DFT results

DFT (r2SCAN) run on Nb5InC2 (Immm), (013) surface finished: E_surf = 2.14 J/m^2
DFT (r2SCAN) run on Ba₁₇CdCr₁₂S₃₆ (#1), (1-11) face (remark: may be polar) finished: E_surf = 0.64 J/m^2